Calculations on Ge migration by the interstitial mechanism in Cu2O (Pn-3m) (path: the lowest for long-range travel, charge +2) with DFT-r2SCAN (remark: not checked against measurements) yield a migration energy barrier of 0.28 eV. With PBEsol on r2SCAN geometries, we obtain for Al vacancy hopping in Al$_2$Au (No. 225) (diffusion of a constituent element) (remark: not checked against measurements; activation energies built on it missed their lab check) a migration barrier in all three dimensions of 0.95 eV. With PBEsol on r2SCAN geometries, we obtain for Au vacancy hopping in Au (No. 225) (diffusion of a constituent element) (remark: not checked against measurements) a migration barrier in all three dimensions of 0.69 eV. Calculations on Ti diffusion via vacancies in NbC (No. 225) (occupying the Nb lattice site, associated with a missing Nb atom) with HSE06 on r2SCAN geometries (remark: not checked against measurements; a hybrid on so coarse a k-mesh is unreliable in a metal; activation energies built on it missed their lab check) yield a migration barrier in all three dimensions of 4.96 eV. With DFT-r2SCAN, we obtain for Mo migration by the interstitial mechanism in Ta4N5 (I4/m) (remark: not checked against measurements) a migration barrier in all three dimensions of 4.83 eV and a formation energy of the highest transition state for Mo migration, referenced to bulk Mo of 6.87 eV. With PBEsol on r2SCAN geometries, we obtain for Os migration by the interstitial mechanism in Ta4N3 (I4/mmm) (vacancy-ordered rock-salt structure) (remark: not checked against measurements) an E$_m$ in the (001) plane of 3.14 eV, an upper bound on the migration barrier for three-dimensional diffusion of 3.92 eV and a formation energy of the highest transition state for Os migration, referenced to bulk Os of 10.18 eV. With DFT-r2SCAN, we obtain for K diffusion via vacancies in TiSi$_2$ (No. 63) (on the Si site, paired with a V_Si, axes a < c < b) (remark: not checked against measurements; activation energies built on it missed their lab check) an E$_m$ along [100] of 2.09 eV, an upper-bound migration barrier for diffusion in the (010) plane of 2.13 eV, an upper bound on the migration barrier for three-dimensional diffusion of 3.49 eV and a highest transition-state energy among the impurity hops, referenced to the ground-state impurity–vacancy complex of 2.09 eV. Calculations on Br diffusing interstitially in anatase (TiO$_2$) (path: the lowest for long-range travel within one plane, charge -1) with DFT-PBEsol (remark: not checked against measurements) yield a migration energy barrier of 0.75 eV, a ΔV$_m$ (> 0 if the migration barrier rises under compression) of -5.4 Å³, a slope of migration energy vs. tensile biaxial strain in the (001) plane of -83 meV/%, a lower limit over orientations of the slope of hopping barrier versus tensile strain, uniaxial loading along [100] of -92 meV/% and a largest (most positive) strain coefficient of the migration energy among orientations, under uniaxial tension along [100] of 23 meV/%. Calculations on Ir diffusion via vacancies in Ag (No. 225) (occupying the Ag lattice site, associated with a missing Ag atom) with RPBE on r2SCAN geometries (remark: not checked against measurements) yield a migration barrier in all three dimensions of 1.40 eV, a highest transition-state energy among the impurity hops, referenced to the ground-state impurity–vacancy complex of 1.40 eV and an E$_b$(solute–vacancy), with E$_b$ > 0 for attraction of 0.02 eV. With RPBE, we obtain for diffusion of the Si vacancy along the coincidence interface of Si-terminated NiSi2(111) with Ta-terminated WC-type TaN(0001) (7:12 coincidence cell, rotation angle 10.9°, TaN strained by -1% and -1%) (remark: the same calculation in r2SCAN missed its lab check; an idealized interface) an E$_m$ along [-101] of 1.11 eV, an E$_m$ along [1-21] of 1.11 eV, a minimum migration barrier over directions, relative to the bulk value of -0.09 eV and a migration barrier in the easiest direction minus the bulk's, plus the segregation energy of -0.11 eV. With DFT-HSE06, we obtain for migration of the $\mathrm{Ca_{La}}$–$\mathrm{V_{La}}$ pair in A-La$_2$O$_3$ (path: the lowest for long-range travel within one plane, charge -4) (remark: the pair may not be bound; not checked against measurements) a migration energy barrier of 1.69 eV. Calculations on diffusion of the pair of substitutional Mg and a vacancy on Ni sites in bulk MnP-type NiSi with RPBE (remark: not checked against measurements; a path might leave an antisite behind) yield an activation energy for migration of 2.08 eV. Calculations on Hf diffusion via vacancies in VN (No. 187) (occupying the V lattice site, associated with a missing V atom) with RPBE on r2SCAN geometries (remark: not checked against measurements; a structure wasn't relaxed in its final electronic state; activation energies built on it missed their lab check) yield an E$_m$ in the (001) plane of 2.67 eV, an upper bound on the migration barrier for three-dimensional diffusion of 2.77 eV and a highest transition-state energy among the impurity hops, referenced to the ground-state impurity–vacancy complex of 2.06 eV. Calculations on migration of the $\mathrm{Zr_{Sn}}$–$\mathrm{V_{Sn}}$ pair in tetragonal rutile SnO$_2$ (path: the lowest for long-range travel, charge -4) with DFT-HSE06 (remark: not checked against measurements) yield a migration energy barrier of 3.53 eV, a ΔV$_m$ (> 0 if the migration barrier rises under compression) of -1.2 Å³, a slope of migration energy vs. tensile biaxial strain in the (001) plane of -16 meV/%, a lower limit over orientations of the slope of hopping barrier versus tensile strain, uniaxial loading along [100] of -89 meV/% and a largest (most positive) strain coefficient of the migration energy among orientations, under uniaxial tension along [100] of 82 meV/%. With RPBE, we obtain for diffusion of the interstitial N in bulk C11b WSi2 (remark: not checked against measurements) an activation energy for migration of 0.81 eV. Calculations on Fe diffusing interstitially in MoSi$_2$ (No. 139) with RPBE on r2SCAN geometries (remark: not checked against measurements) yield an E$_m$ in the (001) plane of 2.50 eV and a migration barrier in all three dimensions of 2.57 eV. With RPBE on r2SCAN geometries, we obtain for Li diffusion via vacancies in IrO$_2$ (No. 136) (occupying the Ir lattice site, associated with a missing Ir atom) (remark: not checked against measurements; a structure wasn't relaxed in its final electronic state; activation energies built on it missed their lab check) an E$_m$ along [001] of 3.76 eV, an upper-bound migration barrier for diffusion in the (110) plane of 4.20 eV and an upper bound on the migration barrier for three-dimensional diffusion of 4.51 eV. Calculations on diffusion of the interstitial C along the coincidence interface of RuAl(110) with Ti-terminated TiN(111) (matched at 13:21 surface cells, rotated by 11.3°, TiN strained by 1.7% and -1.2%) with RPBE (remark: the same calculation in r2SCAN missed its lab check; an idealized interface) yield an E$_m$ along [001] of 2.24 eV, an E$_m$ along [1-10] of 2.24 eV, a minimum migration barrier over directions, relative to the bulk value of 0.69 eV and a migration barrier in the easiest direction minus the bulk's, plus the segregation energy of -0.95 eV. Calculations on Re migration by the interstitial mechanism in Ta2C (P-3m1) with optB86b-vdW on r2SCAN geometries (remark: not checked against measurements) yield an E$_m$ in the (001) plane of 2.69 eV, an upper bound on the migration barrier for three-dimensional diffusion of 3.44 eV and a formation energy of the highest transition state for Re migration, referenced to bulk Re of 9.78 eV. Calculations on Be migration by the interstitial mechanism in Ti (P63/mmc) with DFT-r2SCAN (remark: not checked against measurements; activation energies built on it missed their lab check) yield an E$_m$ along [001] of 0.53 eV and a migration barrier in all three dimensions of 0.55 eV. With DFT-r2SCAN, we obtain for Pt diffusion via vacancies in V$_2$N (No. 162) (occupying the V lattice site, associated with a missing V atom) (remark: not checked against measurements; activation energies built on it missed their lab check) an E$_m$ in the (001) plane of 2.57 eV, an upper bound on the migration barrier for three-dimensional diffusion of 2.72 eV and a highest transition-state energy among the impurity hops, referenced to the ground-state impurity–vacancy complex of 1.31 eV. With DFT-r2SCAN, we obtain for Be migration by the vacancy mechanism in MgO (Fm-3m) (path: the lowest for long-range travel, on Mg's site, paired with a vacancy of Mg, charge -2) (remark: not checked against measurements) a migration energy barrier of 1.97 eV. Calculations on Ge diffusing interstitially in MoC (No. 187) with PBEsol on r2SCAN geometries (remark: not checked against measurements) yield an E$_m$ in the (001) plane of 1.73 eV, an upper bound on the migration barrier for three-dimensional diffusion of 5.04 eV, a formation energy of the highest transition state for Ge migration, referenced to bulk Ge of 8.46 eV, an energy of the true interstitial relative to the lowest-energy configuration, in which it occupies a host site of 1.01 eV and an E$_m$ for the direct interstitial mechanism, solute never residing on a host site of 3.99 eV. Calculations on Zr migration by the vacancy mechanism in RuTi (Pm-3m) (starting from Zr on Ru's site and a vacancy of Ru, whose lowest pair has Zr moved to Ti's site) with DFT-r2SCAN (remark: not checked against measurements; a structure wasn't relaxed in its final electronic state; an upper bound; activation energies built on it missed their lab check) yield a migration barrier in all three dimensions of 4.71 eV.